Simulation summary

| crystal | symmetry | system | method | remark | result |
|---|---|---|---|---|---|
| defect chalcopyrite Al2HgTe4 | - | (100) slab, atoms: as cut | r2SCAN+rVV10 | - | semilocal ionisation energy 6.12 eV; semilocal electron affinity 4.59 eV |
| Nd3CuGe3 | C2/m | - | r2SCAN meta-GGA | 4f moments left out | largest atomic moment 0.13 μB; magnetisation 0.00 T; size of the spin polarisation at Fermi level 0.00 %; lead of parallel spins over the best other order -11 meV per magnetic atom |
| La5Au2 | C2/c | (001) surface | r2SCAN meta-GGA | - | work function 2.95 eV |
| monoclinic In4Si2O9HF3 | Pc | - | HSE06 hybrid DFT | - | computed band gap 4.54 eV |